Within GGA-PBEsol, Lu2Co3NiSi4 (I212121) is found to have an E_form of -0.87 eV atom⁻¹.

Y₂SeO₅ (#39) was studied in GGA-PBEsol (remark: doubtful: it includes the strain energy of another functional's geometry), where its E_form equals -2.56 eV atom⁻¹.